Simulation summary

B3LYP+SOC predicts that NaKCs2OI2 in Immm has a calculated energy gap of 3.14 eV. PBEsol+U predicts that Hg3ZnSTe3 in Amm2 has a calculated energy gap of 0.00 eV.